{"formula": "interstitial O near the interface of amorphous HfO2 on amorphous In3GaZn2O8", "case": "5.9 Å into the amorphous HfO2 from interface 1, bonded to 2 Hf + 1 O at charge +2, bonded to 3 Hf at charge -2", "xc": "r2SCAN", "remark": "one site in one model; a metastable level in HSE06; the glass itself may hold the carrier; the same calculation in HSE06 missed its lab check", "thermodynamic charge-state transition energy (0/-1) measured from the valence band top of amorphous In₃GaZn₂O₈ [eV]": 0.70}
{"formula": "missing O atom near the interface of amorphous Al₂O₃ with amorphous In₃GaZn₂O₈", "case": "1.4 Å from interface 2 in a-Al₂O₃, coordinated by 3 Al", "xc": "HISS", "remark": "one site in one model; a metastable level in HSE06; includes a wider rearrangement of the stack; not converged with the cell's size; the same calculation in HSE06 missed its lab check", "thermodynamic charge-state transition energy (+1/0) measured from the valence band top of amorphous In₃GaZn₂O₈ [eV]": 2.73}